Computed values

r2SCAN-D4//ωB97X-D3(BJ) run on removal of one oxygen atom from an isolated GeOF2 molecule to leave GeF2 (remark: not checked against measurements) finished: dissociation energy at 0 K = 3.06 eV
ωB97M-V//ωB97X-D3(BJ) run on the gas-phase dissociation SeH(CF3) → SeH + CF3 (remark: not checked against measurements) finished: dissociation energy at 0 K = 2.74 eV
PBE0-D3(BJ)//ωB97X-D3(BJ) run on gas-phase dissociation Sn(OH)(acac) → Sn(OH) + acac, acac: acetylacetonato (remark: not checked against measurements) finished: dissociation energy at 0 K = 3.84 eV
ωB97M-V//ωB97X-D3(BJ) run on gas-phase dissociation InCl(NMe2) → InCl + NMe2 (remark: not checked against measurements) finished: dissociation energy at 0 K = 0.50 eV
CCSD(T)//ωB97X-D3(BJ) run on the gas-phase dissociation SiH2(NMe2) → SiH(NMe2) + H (remark: not checked against measurements) finished: dissociation energy at 0 K = 2.10 eV
ωB97M-V//ωB97X-D3(BJ) run on removal of one hydrogen atom from an isolated CHCl3 molecule to leave CCl3 (remark: not checked against measurements) finished: dissociation energy at 0 K = 3.94 eV
ωB97M-V//ωB97X-D3(BJ) run on the gas-phase dissociation Hf(NMe2)2(OEt) → Hf(NMe2)(OEt) + NMe2 (remark: not checked against measurements) finished: dissociation energy at 0 K = 3.63 eV
PBE0-D3(BJ)//ωB97X-D3(BJ) run on the gas-phase dissociation SiMe2(OH) → SiMe(OH) + CH3 (remark: not checked against measurements) finished: dissociation energy at 0 K = 2.36 eV
PBE0-D3(BJ)//ωB97X-D3(BJ) run on dissociation of gaseous W(C6H6)(CO)3 into W(CO)3 and C6H6 (remark: not checked against measurements) finished: dissociation energy at 0 K = 3.30 eV
B2GP-PLYP-D3(BJ)//ωB97X-D3(BJ) run on gas-phase dissociation pyrimidine → C4H3N2 (SMILES [c]1cncnc1) + H (remark: not checked against measurements) finished: dissociation energy at 0 K = 4.85 eV
PBE0-D3(BJ)//ωB97X-D3(BJ) run on gas-phase dissociation SiCpMe3 → SiMe3 + Cp (remark: not checked against measurements) finished: dissociation energy at 0 K = 3.10 eV
CCSD(T)//ωB97X-D3(BJ) run on gas-phase dissociation aniline → Ph + NH2 (remark: not checked against measurements) finished: dissociation energy at 0 K = 4.40 eV
B2GP-PLYP-D3(BJ)//ωB97X-D3(BJ) run on removal of one bromine atom from an isolated IrOBr4 molecule to leave IrOBr3 (remark: not checked against measurements) finished: dissociation energy at 0 K = 0.85 eV
B2GP-PLYP-D3(BJ)//ωB97X-D3(BJ) run on dissociation of gaseous AlH3(OH2) into AlH3 and H2O (remark: not checked against measurements) finished: dissociation energy at 0 K = 0.73 eV
CCSD(T)//ωB97X-D3(BJ) run on gas-phase dissociation SiHEt → SiEt + H (remark: not checked against measurements) finished: dissociation energy at 0 K = 3.19 eV
B2GP-PLYP-D3(BJ)//ωB97X-D3(BJ) run on the gas-phase dissociation BiF → Bi + F (remark: not checked against measurements) finished: dissociation energy at 0 K = 3.92 eV
ωB97M-V//ωB97X-D3(BJ) run on the gas-phase dissociation WF5(NH2) → WF4(NH2) + F (remark: not checked against measurements) finished: dissociation energy at 0 K = 4.27 eV
PBE0-D3(BJ)//ωB97X-D3(BJ) run on gas-phase dissociation SiMe2(OSiMe3)2 → (CH3)3SiOSi(CH3)OSi(CH3)3 + CH3, parent molecule: octamethyltrisiloxane (remark: not checked against measurements) finished: dissociation energy at 0 K = 3.92 eV
r2SCAN-D4//ωB97X-D3(BJ) run on dissociation of gaseous TiCl4(OH2) into TiCl4 and H2O (remark: not checked against measurements) finished: dissociation energy at 0 K = 0.32 eV
ωB97M-V//ωB97X-D3(BJ) run on dissociation of gaseous SiF3(NCO) into SiF3 and NCO (remark: not checked against measurements) finished: dissociation energy at 0 K = 5.52 eV
PBE0-D3(BJ)//ωB97X-D3(BJ) run on dissociation of gaseous BCl3(NH3) into BCl3 and NH3 (remark: not checked against measurements) finished: dissociation energy at 0 K = 1.04 eV
PBE0-D3(BJ)//ωB97X-D3(BJ) run on gas-phase dissociation Ni(CO)2(py) → Ni(CO)2 + pyridine, py: pyridine (remark: not checked against measurements) finished: dissociation energy at 0 K = 1.08 eV
B2GP-PLYP-D3(BJ)//ωB97X-D3(BJ) run on gas-phase dissociation ReMe → Re + CH3 (remark: not checked against measurements) finished: dissociation energy at 0 K = 2.06 eV
CCSD(T)//ωB97X-D3(BJ) run on the gas-phase dissociation SeMeCl → SeMe + Cl (remark: not checked against measurements) finished: dissociation energy at 0 K = 2.58 eV
ωB97M-V//ωB97X-D3(BJ) run on dissociation of gaseous C2F5CN into C2F5 and CN, parent molecule: pentafluoropropionitrile (remark: not checked against measurements) finished: dissociation energy at 0 K = 4.98 eV
B2GP-PLYP-D3(BJ)//ωB97X-D3(BJ) run on gas-phase dissociation Si(iPr)Cl2 → Si(iPr)Cl + Cl (remark: not checked against measurements) finished: dissociation energy at 0 K = 3.43 eV
B2GP-PLYP-D3(BJ)//ωB97X-D3(BJ) run on gas-phase dissociation RuCpH(CO) → RuCp(CO) + H (remark: not checked against measurements) finished: dissociation energy at 0 K = 3.02 eV
B2GP-PLYP-D3(BJ)//ωB97X-D3(BJ) run on the gas-phase dissociation SiF4(NMe3) → SiF3(NMe3) + F (remark: not checked against measurements) finished: dissociation energy at 0 K = 6.73 eV
CCSD(T)//ωB97X-D3(BJ) run on dissociation of gaseous InCl2(OH) into InCl2 and OH (remark: not checked against measurements) finished: dissociation energy at 0 K = 3.56 eV
ωB97M-V//ωB97X-D3(BJ) run on dissociation of gaseous NbO2(OH) into NbO2 and OH (remark: not checked against measurements) finished: dissociation energy at 0 K = 5.02 eV
B2GP-PLYP-D3(BJ)//ωB97X-D3(BJ) run on dissociation of gaseous GeH(NH2) into GeH and NH2 (remark: not checked against measurements) finished: dissociation energy at 0 K = 3.76 eV
ωB97M-V//ωB97X-D3(BJ) run on the gas-phase dissociation Bi(OMe)3 → Bi(OMe)2 + OCH3 (remark: not checked against measurements) finished: dissociation energy at 0 K = 2.72 eV